compound	system	theory	shortest bond from adsorbate C to surface Ir [Å]	shortest bond from adsorbate O to surface Ir [Å]	longest C-H bond length within the adsorbate [Å]	C-O bond length within the adsorbate [Å]	O-H bond length within the adsorbate [Å]
CH2OH adsorbed on Ir(111) precovered with 13.6 F per nm²	1.03 nm² cell	rev-vdW-DF2	2.10	2.15	1.10	1.47	1.00